Computed values

Ge3≡Ge• dangling bond near the GeO₂/Ge(001) interface, 1.5 Å into the Ge from interface 2, total charge +1, reaction: Ge-H + H on an anion → bare Ge + H2
functional: HISS
remark: one path at one site in one model; the end is hardly a minimum; not checked against measurements
reverse barrier: 0.04 eV

SiGe in F-43m, recoiling Si atom, bonded to 4 Ge, 144-atom cell at 0 K, kicked along [0.34 0.92 -1], 49° from pointing at a bonded neighbour, on a line that passes 1.0 Å from the Si atom 3.8 Å ahead, one trajectory after a recoil of 10.9 eV
functional: r2SCAN molecular dynamics
number of Ge lattice sites left unoccupied: 0.00
number of Si lattice sites left unoccupied: 1
number of displaced atoms remaining (interstitial, off-site or antisite): 1
number of same-species replacements: 0.00
final PKA distance d_final from its starting site: 4.7 Å

antipolar orthorhombic (Pbca) Hf₀.₅Zr₀.₅O₂ doped with 6.25 cat.% Gd, charge-compensated by oxygen vacancies on 1.56% of the O sites, εxx = εyy = -2% referred to the polar phase's (111) plane, this phase's own lowest-energy orientation, one SQS realization, Hf₁₅Zr₁₅Gd₂O₆₃
functional: HSE06 on r2SCAN+rVV10 geometries
remark: not checked against measurements; 4f levels left out
computed bandgap (counting any defect levels): 4.90 eV

SiI₃(a) → SiI₂(a) + I(a) on the Si-terminated (111) face of NiSi₂
functional: harmonic transition-state theory on r2SCAN+rVV10//rev-vdW-DF2
remark: the same calculation in rev-vdW-DF2 missed its lab check on barriers; an earlier saddle may be higher; no saddle was found on the path; a reactant or product has no intact minimum
log10(k1/s⁻¹), forward step, T = 200 °C: 10.8
log10(k1/s⁻¹), forward step, T = 300 °C: 11.4
log10(k1/s⁻¹), forward step, T = 400 °C: 11.9